Computed values

Within rev-vdW-DF2, BN in P-6m2 (under biaxial strain of +3% in the (0001) plane, other dimensions fixed) is found to have a lowest ω_opt(Γ) (< 0 if imaginary) of 58.91 cm-1. Ta2CuInO6 in R32 was studied in MACE-MPA-0 (machine-learned potential), where its lowest ω_opt(Γ) (< 0 if imaginary) equals 19.39 cm-1. Within DFT (PBE), PtTiSi in F-43m ((001) biaxial strain, ε = -2.4%) is found to have a lowest ω_opt(Γ) (< 0 if imaginary) of 253.8 cm-1, a mean high-frequency relative permittivity of 18.29 and a mean long-wavelength refractive index of 4.277. In4S3Se3 in R32 (-1.2% biaxial strain in the (10-10) plane) was studied in PET-MAD-S 1.6 (machine-learned potential), where its lowest ω_opt(Γ) (< 0 if imaginary) equals 53.65 cm-1. ZnNa2Se2 in Ibam was studied in DFT (PBEsol), where its lowest ω_opt(Γ) (< 0 if imaginary) equals 74.84 cm-1, its mean high-frequency relative permittivity equals 5.183 and its mean long-wavelength refractive index equals 2.277. Within rev-vdW-DF2, α-PbO ((001) biaxial strain, ε = +1.5%) is found to have a lowest ω_opt(Γ) (< 0 if imaginary) of 81.44 cm-1. In the lab, CaF2 (Fm-3m) shows a refractive index of 1.43 (typical value) and a size of the birefringence of 0.0025 (evaporated film, from columnar microstructure, optic axis normal to film). In the lab, CaF2 (fluorite, Fm-3m) shows an electronic permittivity of 2.06 (at optical frequencies). CaF2 in P42/mnm was studied in DFT (PBE), where its lowest ω_opt(Γ) (< 0 if imaginary) equals 58.56 cm-1, its mean high-frequency relative permittivity equals 2.076, its mean long-wavelength refractive index equals 1.441 and its birefringence Δn (ne − no) equals 0.035. Within PET-OMat-S (machine-learned potential), CuCoW4 in R-3m is found to have a lowest ω_opt(Γ) (< 0 if imaginary) of -83.55 cm-1. Within EAM (force field), NiCo2Fe3 in Cmmm (remark: doubtful: it relaxed to a cell whose proportions differ from the given one's by over 8%) is found to have a lowest ω_opt(Γ) (< 0 if imaginary) of 62.61 cm-1. Within DFT (PBE), SiGe in P1 (at 10 GPa) is found to have a lowest ω_opt(Γ) (< 0 if imaginary) of 69.46 cm-1. InP (shear strain of +3.6% between the [110] and [001] directions) was studied in GFN1-xTB (tight binding), where its lowest ω_opt(Γ) (< 0 if imaginary) equals 329.1 cm-1. Within GFN1-xTB (tight binding), B3PAs2 in Imm2 ((100) biaxial strain, ε = +0.8%) is found to have a lowest ω_opt(Γ) (< 0 if imaginary) of 171.7 cm-1. ZnHgS2 in P3m1 was studied in PET-OMat-S (machine-learned potential), where its lowest ω_opt(Γ) (< 0 if imaginary) equals 21.93 cm-1. Within PET-OMat-S (machine-learned potential), V3CN2 in C2/m is found to have a lowest ω_opt(Γ) (< 0 if imaginary) of -90.18 cm-1. Within DFT (PBEsol), HgLiNaTe2 in P-4m2 is found to have a lowest ω_opt(Γ) (< 0 if imaginary) of 31.06 cm-1. MgIn2HfO6 in P-3m1 (+2.25% uniaxial strain along [11-20]) was studied in DFT (PBEsol), where its lowest ω_opt(Γ) (< 0 if imaginary) equals 65.08 cm-1, its mean high-frequency relative permittivity equals 4.896 and its mean long-wavelength refractive index equals 2.213. MnSe in P63/mmc was studied in PET-OMat-S (machine-learned potential) (remark: not the ground state), where its lowest ω_opt(Γ) (< 0 if imaginary) equals 127.2 cm-1. Zn4Na4AsP3 in P-43m was studied in SevenNet-0 (machine-learned potential), where its lowest ω_opt(Γ) (< 0 if imaginary) equals -66.75 cm-1. MgGeN2 in R3m (at 5 GPa) was studied in PET-OMAD-S (machine-learned potential), where its lowest ω_opt(Γ) (< 0 if imaginary) equals 134.8 cm-1. TaNa2AsO6 in R-3 was studied in DFT (PBE), where its lowest ω_opt(Γ) (< 0 if imaginary) equals 70.67 cm-1. ZnCdO2 in Pmc21 ((010) biaxial strain, ε = +0.75%) was studied in DFT (PBEsol), where its lowest ω_opt(Γ) (< 0 if imaginary) equals 55.22 cm-1. CoSb6S2 in P-62m was studied in PET-OMat-S (machine-learned potential), where its lowest ω_opt(Γ) (< 0 if imaginary) equals -144.9 cm-1. AgBa2Sb in Fm-3m (under biaxial strain of +3% in the (001) plane, other dimensions fixed) was studied in DFT (PBEsol), where its lowest ω_opt(Γ) (< 0 if imaginary) equals 47.27 cm-1. Within DFT (PBE), Sn2ZnNi in P-3m1 ((0001) biaxial strain, ε = -1%) is found to have a lowest ω_opt(Γ) (< 0 if imaginary) of 115.6 cm-1. Within DFT (PBE), SnGe2Si3N8 in Pm is found to have a lowest ω_opt(Γ) (< 0 if imaginary) of 88.16 cm-1, a mean high-frequency relative permittivity of 4.987 and a mean long-wavelength refractive index of 2.233. PbSrIr2O6 in P-6m2 was studied in SevenNet-l3i5 (machine-learned potential), where its lowest ω_opt(Γ) (< 0 if imaginary) equals -132.6 cm-1. Within DFT-LDA, Pt3Th in Pm-3m is found to have a lowest ω_opt(Γ) (< 0 if imaginary) of 98.49 cm-1. Within PET-OMat-S (machine-learned potential), BiCuRb2Cl6 in P-3m1 is found to have a lowest ω_opt(Γ) (< 0 if imaginary) of -55.35 cm-1. CrB-type CaSi was studied in r2SCAN meta-GGA, where its lowest ω_opt(Γ) (< 0 if imaginary) equals 151.9 cm-1. AlRuLa2O6 in C2/m was studied in MACE-MPA-0 (machine-learned potential), where its lowest ω_opt(Γ) (< 0 if imaginary) equals 87.01 cm-1. Ru3LaBa2O9 in P-3m1 was studied in PET-OMat-S (machine-learned potential), where its lowest ω_opt(Γ) (< 0 if imaginary) equals -174.6 cm-1. Experimentally, Ge3N4 (phase not stated) has a refractive index of 2.11 (sputtered film, middle of transparent range). Ge3N4 in Fd-3m (constrained to the Si3N4 lattice) was studied in DFT (PBE), where its lowest ω_opt(Γ) (< 0 if imaginary) equals 162.1 cm-1, its mean high-frequency relative permittivity equals 5.731, its mean long-wavelength refractive index equals 2.394 and its birefringence Δn (ne − no) equals 0.000.